Calculated properties

## Pb4Zr3TiO12 (space group P1), Zr vacancy, site 1a at 0.14 0.69 0.37
r2SCAN with HSE06 band edges results
(1+/1−) charge transition level above the VBM: 0.78 eV
(1+/1−) charge transition level below the CBM: 3.19 eV

## MgZr2C (space group P63/mmc), (10-10) surface, ending in Mg (out of MgZr2) over 2 Zr (out of MgZr2) and 2 C
r²SCAN results
tensile surface stress τ averaged over in-plane directions: 1.1 N/m